DFT results

Compound  Symmetry  System  Theory  Remark  Result
zircon (ZrSiO$_{4}$)  -  F$_\text{i}$ defect  DD-RSH-CAM  a lower state may be missing; a further charge may be stable; this method missed its lab check  q$_{max}$ (stable charge states) 1 e; lowest stable net charge -1 e
dangling bond of Ge3≡Ge• type near the Ge(001)/HfO$_{2}$ interface  -  0.7 Å into the Ge from interface 2, the lower (001) face of Ge against HfO2, total charge 0, reaction: among the atoms of Ge• + HCl, a step that breaks Ge-Ge, Hf-O and O-H and forms Ge-H and Hf-Cl  r²SCAN  one path at one site in one model; a more direct path may be much lower; the end is hardly a minimum; the climb out of an intermediate well exceeds this barrier; more than one step, with one saddle converged; the products have a lower arrangement; not checked against measurements  reverse barrier 0.00 eV
amorphous In-Ga oxide (In:Ga = 1:1)  -  Ga atom (bonded to 5 O; to 4 O without the defect; 3.98 Å from the defect) at an O vacancy (charge +2; the missing O was bonded to 1 In and 2 Ga; nearest metals In at 2.2 Å, Ga at 2.4 Å, Ga at 2.8 Å, In at 2.9 Å and In at 3.4 Å)  HSE06 on r2SCAN geometries  such values missed their lab check; a learned potential made the glass; includes a lasting rearrangement of the glass  C_Q (e²qQ/h) of ⁷¹Ga -20.0 MHz
reaction Rh(hfac)(CO)2* + O* → Rh(CO)2* + CF3C(O)2CHC(CF3)O* on Rh(100)  -  hfac: hexafluoroacetylacetonate  harmonic transition-state theory on rev-vdW-DF2  this method missed its lab check on barriers; only an estimate, as no saddle converged  log10 of the forward rate constant in s⁻¹ at 200 °C, per site at unit coverages 0.5; log10 of the forward rate constant in s⁻¹ at 300 °C, per site at unit coverages 2.7; log10 of the forward rate constant in s⁻¹ at 400 °C, per site at unit coverages 4.3; common logarithm of the rate constant of the back reaction in s⁻¹ per site, at 300 °C and unit coverages 9.9
cubic aluminum  Fm$\bar{3}$m  random substitution of aluminum by tantalum, 2.9 defects per 100 lattice sites  r2SCAN on PBEsol geometries  -  N(E$_{F}$) 0.38 states/(eV atom)
loss of one H atom from adsorbed CH$_{3}$C(CH$_{2}$)OH to the surface, forming CH$_{3}$C(CH)OH* and H*, on Al-terminated NiAl(100)  -  -  harmonic transition-state theory on optB88-vdW//rev-vdW-DF2  the same calculation in rev-vdW-DF2 missed its lab check on barriers; further bonds break past the saddle  decadic logarithm of the forward rate coefficient in s⁻¹ at 200 °C -1.4; decadic logarithm of the forward rate coefficient in s⁻¹ at 300 °C 1.2; decadic logarithm of the forward rate coefficient in s⁻¹ at 400 °C 2.9; common logarithm of the rate constant of the back reaction in s⁻¹ per site, at 300 °C and unit coverages 2.8; log10 of the reactive sticking coefficient at 300 °C 0.0
bare Cu(110)  -  surface Cu atom (bonded to 7 Cu, and to Cl of the adsorbate; 0.1 Å above the adsorbate-free surface's top heavy atom; one of 2 alike) beside the adsorbed product of the step MoO2Cl2 → MoO2Cl* + Cl*, coverage 0.93 per nm²  PBEsol ΔSCF on r2SCAN+rVV10 geometries  its lab check passed, but had no case like this; not fully relaxed in its magnetic state; the product may have lower forms  Cu 2p3/2 core-level binding energy relative to E$_{F}$ (calibrated against one experimental peak) 932.41 eV; Cu 2p3/2 binding energy shift relative to the substrate peak -0.40 eV
hydroxylated wurtzite ZnO(0001) (5.6 bridging OH/nm²)  -  surface O atom (bonded to 2 Zn, and to Sn of the adsorbate; 0.2 Å above the adsorbate-free surface's top heavy atom) beside the adsorbed product of the step O-H* + SnMe(NMe2)3 → O-SnMe(NMe2)2* + HNMe2, adsorption density 0.92 nm⁻²  r2SCAN on r2SCAN+rVV10 geometries  the slab has an unscreened polarization field; the product may have lower forms  Q$_{Bader}$ of O (ground state) -1.27 e; final-state Bader charge of O, including the core-hole charge -0.80 e
CoSi$_{2}$(111) without adsorbates, its outer trilayer consisting of one Co plane between two Si planes  -  surface Co atom (bonded to 7 Si, and to Hf of the adsorbate; 0.6 Å below the adsorbate-free surface's top heavy atom; one of 3 alike) beside intact adsorbed HfCp(NMe2)3, adsorption density 0.91 nm⁻²  r2SCAN+rVV10  partly dissociated, with a bond stretched by over 18%  shortest Co-Si bond distance 2.26 Å; maximum bond distance r$_{max}$(Co–Si) 2.33 Å; interatomic distance of the Co-Hf bond (substrate to adsorbate) 3.22 Å
Mn segregant at the Ta-terminated Ir(111)/WC-type TaN(0001) coincidence interface  -  area per solute 1.02 nm², supercell with 16:13 surface cells, rotation angle 13.9°, in-plane strains in TaN of 2.7% and 2.7%  RPBE  not checked against measurements; an idealized interface, with no sites tried inside the TaN  energy change on moving the solute from a substitutional site in bulk Ir to the most stable segregation site 0.00 eV
alpha-quartz silicon dioxide  P3$_{2}$21  (B$_\text{Si}$–Cu$_\text{i}$) defect complex, total magnetization (μB): 0 for q = 0, 1 for q = -1  HSE  one charge is never the lowest (negative U); from an extrapolated curve; such barriers missed their lab check, and real ones can be far lower  classical activation energy for electron capture at charge 0, from the CC diagram 0.36 eV; Marcus barrier height for electron trapping at the defect with charge 0 0.34 eV; activation barrier for capture of a hole at charge -1, Marcus model 2.10 eV
H migration in bulk fcc Ir  -  -  r²SCAN  this method missed its lab check  diffusion barrier of interstitial H 0.30 eV